Simulation summary

crystal; symmetry; method; energy of formation [eV/atom]
Nb4 O6 Rb1; P4/mmm, no. 123; r2SCAN; -2.46